Within r²SCAN, Ba2TaVN6 [Amm2] is found to have a highest Gamma-point phonon wavenumber of the calculated cell of 1169 cm⁻¹.

AlIn3SbAs3 [Pm] was studied in r²SCAN, where its highest Gamma-point phonon wavenumber of the calculated cell equals 342.8 cm⁻¹ and its alloy formation enthalpy from the Pmm2 parent compounds In3AlAs4 and In3AlSb4 equals 16.75 meV atom⁻¹.

Within GGA-PBEsol, AlLaOTe2 [Pca21] is found to have a highest Gamma-point phonon wavenumber of the calculated cell of 472.0 cm⁻¹ and a direction-averaged hole mass mh (harmonic mean) of 0.392 m₀.

AgCaBaNaBr6 [R3] was studied in r²SCAN, where its highest Gamma-point phonon wavenumber of the calculated cell equals 187.0 cm⁻¹.

Within vdW-DF3-opt2, STe2 [Fmmm] is found to have a highest Gamma-point phonon wavenumber of the calculated cell of 211.0 cm⁻¹.

Within r²SCAN, Si2S3O [C2] is found to have a highest Gamma-point phonon wavenumber of the calculated cell of 970.0 cm⁻¹ and an alloy formation enthalpy from the I-42d parent compounds SiS2 and SiO2 of 72.55 meV atom⁻¹.

Within HSE, BaCaS4 [P2/c] is found to have a highest Gamma-point phonon wavenumber of the calculated cell of 494.2 cm⁻¹.

Within GGA-PBEsol, CoAuAg2O4 [Pm] is found to have a highest Gamma-point phonon wavenumber of the calculated cell of 592.0 cm⁻¹ and a highest spin magnetic moment among all atomic sites of 1.410 μB.

CaN6 [Fddd] was studied in GGA-PBEsol, where its highest Gamma-point phonon wavenumber of the calculated cell equals 2175 cm⁻¹.

SnZn2SiP4 [I-4] was studied in HSE, where its highest Gamma-point phonon wavenumber of the calculated cell equals 469.9 cm⁻¹.

LiNaKCsTe2 [Pmm2] was studied in r2SCAN+D3(BJ), where its highest Gamma-point phonon wavenumber of the calculated cell equals 263.5 cm⁻¹ and its alloy formation enthalpy from the P4mm parent compounds CsKNa2Te2 and CsKLi2Te2 equals 18.87 meV atom⁻¹.

In2GaAlAs2P2 [Cm] was studied in r²SCAN, where its highest Gamma-point phonon wavenumber of the calculated cell equals 399.4 cm⁻¹ and its alloy formation enthalpy from the Cm parent compounds In2GaAlAs4 and In2GaAlP4 equals 4.797 meV atom⁻¹.

Tl2ZnMgF6 [Fm-3m] was studied in LDA, where its highest Gamma-point phonon wavenumber of the calculated cell equals 490.0 cm⁻¹.

Within r²SCAN, SiGeO4 [Pnc2] is found to have a highest Gamma-point phonon wavenumber of the calculated cell of 877.8 cm⁻¹ and an alloy formation enthalpy from the Pbcn parent compounds GeO2 and SiO2 of 20.41 meV atom⁻¹.

NaNbO2 [R3m] was studied in r²SCAN, where its highest Gamma-point phonon wavenumber of the calculated cell equals 636.6 cm⁻¹.

V2LuYSe8 [I-4] was studied in GGA-PBEsol (remark: doubtful: differences from other cells or methods may come from unequal k-meshes, smearings or other settings), where its highest Gamma-point phonon wavenumber of the calculated cell equals 340.9 cm⁻¹.

Within r²SCAN, Hg3ZnSe3Te [R3m] is found to have a highest Gamma-point phonon wavenumber of the calculated cell of 190.9 cm⁻¹.

Within r²SCAN, Al2ZnSeS3 [Cm] is found to have a highest Gamma-point phonon wavenumber of the calculated cell of 465.0 cm⁻¹ and an alloy formation enthalpy from the P-42m parent compounds ZnAl2Se4 and ZnAl2S4 of 5.048 meV atom⁻¹.

Within GGA-PBEsol, BaPb3F8 [Pm-3m] is found to have a highest Gamma-point phonon wavenumber of the calculated cell of 326.8 cm⁻¹, a Hill-averaged Poisson ratio of 0.349, a polycrystalline P-wave velocity of 3.824 km s⁻¹, a polycrystalline transverse sound velocity of 1.840 km s⁻¹ and an elastic Debye temperature θD of 236.7 K.

Y2Ba2O5 [Ima2] was studied in r²SCAN, where its highest Gamma-point phonon wavenumber of the calculated cell equals 646.8 cm⁻¹.

Within r²SCAN, BiLi2AsO6 [C2] is found to have a highest Gamma-point phonon wavenumber of the calculated cell of 670.3 cm⁻¹.

Within SevenNet-l3i5 (machine-learned potential), Ru2CrSi [R-3m] is found to have a highest Gamma-point phonon wavenumber of the calculated cell of 229.1 cm⁻¹.

Within MACE-MPA-0+D3(BJ) (machine-learned potential), Lu3La5O12 [Pm] is found to have a highest Gamma-point phonon wavenumber of the calculated cell of 562.0 cm⁻¹.

GeBiSe3 [P-31m] was studied in optB88-vdW, where its highest Gamma-point phonon wavenumber of the calculated cell equals 300.0 cm⁻¹.